Computed values

## amorphous SiO₂ film surface with an areal OH density of 4.1/nm², reaction O-H* + Ru(EtCp)2 → O-Ru(EtCp)* + EtCpH (Ru(EtCp)2 = bis(ethylcyclopentadienyl)ruthenium) at a full inhibitor layer of 1,3-diisopropylimidazol-2-ylidene (bound by IiPr + H* → C9H17N2*; 0.7 per nm²), 1.45 nm² of surface per supercell
rev-vdW-DF2//r2SCAN+rVV10 results
remark: not checked against measurements; one patch of a glass that a learned potential made; the slab has a lower form
ΔETS (vs. separated reactants): 1.01 eV
surface reaction barrier starting from the adsorbed state: 1.84 eV
final-state energy with products adsorbed, relative to reactants at infinite separation: 0.23 eV
overall energy change of reaction from isolated reactants to isolated products: 2.02 eV

## elementary step cyclo[C(CH₂CH₃)(SiH₂)CHCHCHCH]* → C5H4Et* + SiH₂* on CsCl-type RuSi(110) (Ru/Si termination)
r2SCAN+rVV10//rev-vdW-DF2 results
remark: the same calculation in rev-vdW-DF2 missed its lab check
forward barrier Ea,fwd, referenced to the adsorbed reactant: 1.05 eV

## Pt2CuIn (P4/mmm)
r²SCAN results
remark: not checked against measurements
combined area of the spin-up and spin-down Fermi surfaces: 20.1 Å⁻²
vF (Fermi-surface average): 8.46 ×10⁵ m/s
Fermi-level DOS per atom: 0.254 states/(eV atom)

## Cl substituting for Mo at the coincidence interface of tetragonal MoSi₂(110) with Ti-terminated TiN(111), substitution at the most open Mo site, coverage one solute per 0.71 nm², 4 and 9 surface cells matched, relative rotation 0.1°, TiN strained 0.9% and 0.6%
r²SCAN results
remark: not checked against measurements; an idealized interface, with no sites tried inside the TiN
bulk-to-segregation-site energy difference for the solute, substitutional in bulk MoSi₂ as reference (negative = exothermic segregation): -3.35 eV